Computed values

1. rock-salt ScBi (space group Fm-3m), (001) surface, 18.0 Å film: DFT (PBEsol) electron work function 4.22 eV
2. CrSBr (space group Pmmn), neutral S vacancy, 36-atom cell, from the pure elements: r²SCAN+rVV10 (remark: doubtful) formation energy E_f 3.16 eV
3. α-V2O5 (space group Pmmn), freestanding sheet, 1-layer slab: DFT-LDA IP 9.05 eV
4. AlGa3N4 (space group Pm-3m): HSE06 hybrid DFT (remark: doubtful: it includes the strain energy of another functional's geometry) excess enthalpy over a mechanical mixture of Fm-3m AlN and Fm-3m GaN 26.68 meV atom⁻¹
5. Ge3Si3N8 (space group Imm2), neutral missing Si atom (4-fold site), periodic cell with 28 atoms: DFT (PBE) average outward displacement of the defect's nearest neighbors 0.347 angstrom, largest host-atom relaxation distance 0.468 angstrom
6. CdMnCl4 (space group C2/m), freestanding sheet, N = 2 layers: HSE06 hybrid DFT IP 7.88 eV
7. NbWMo2S8 (space group Cm), freestanding sheet, N = 2 layers: PBE+D3(BJ) density of states within about 0.2 eV of the Fermi energy 0.328 states/eV per atom
8. face-centered cubic Co: DFT (PBE) magnetic moment per atom 1.62 μB/atom; vs lab value: saturation moment per atom 1.7 μB (fcc, approximate value)